Simulation summary

bare TiN(100) versus amorphous SiO2 with 4.1 OH per nm², initial uptake of (2,4-dimethylpentadienyl)(ethylcyclopentadienyl)ruthenium after the inhibitor butanal (100 Pa; a layer with a one-molecule gap in each cell wherever it stays), precursor at 10 Pa
functional: transition-state theory on rev-vdW-DF2//r2SCAN+rVV10 (no better than guessing on published processes)
remark: this method missed its lab check on sticking probabilities; first steps on ideal surfaces, not a film's selectivity; one patch of a glass that a learned potential made; the slab has a lower form; this approach missed its lab check on selectivity; uptake on SiO2 is rough; uptake on TiN(100) may be too low
log10 of the uptake rate ratio, TiN(100) versus SiO2, 250 °C: -41.2
log10 of the uptake rate ratio, TiN(100) versus SiO2, 350 °C: -35.6